{"compound": "hexagonal La2O3", "space_group": "P-3m1", "system": "Sr on La's site next to interstitial H, charge -1, spin 1/2, about Cs symmetry, nucleus: Sr with 7 O at 2.44 to 2.87 Å and 1 H at 2.71 Å, part of the defect, 2.71 Å from the atom with the most spin", "method": "r2SCAN on HSE06 geometries", "remark": "this charge is never the stable one; the isotropic part lacks core polarization", "a_iso(⁸⁷Sr) [MHz]": 4.18, "⁸⁷Sr anisotropic hyperfine coupling b (A∥ = a + 2b) [MHz]": -0.07}
{"compound": "tetragonal strontium titanium trioxide", "space_group": "#140", "system": "Ir incorporated on the Ti sublattice, charge 0, spin 1/2, about C1 symmetry, nucleus: Sr with 12 O at 2.65 to 2.87 Å, 3.38 Å from the atom with the most spin", "method": "PBEsol on HSE06 geometries", "remark": "some of the distortion may be the host's own; the isotropic part lacks core polarization", "a_iso(⁸⁷Sr) [MHz]": -0.63, "⁸⁷Sr anisotropic hyperfine coupling b (A∥ = a + 2b) [MHz]": -0.19}